DFT results

When V_O in baddeleyite-type hafnium oxide (on O bonded to 4 Hf at 2.20 Å on average, magnetization 1 μB per cell at charge -1 and 2 μB per cell at charge -2) is calculated with HISS (remark: the spin is unsure; the host also self-traps holes; such values missed their lab check), the vertical emission energy if radiative (hole capture at charge -2) is 5.63 eV.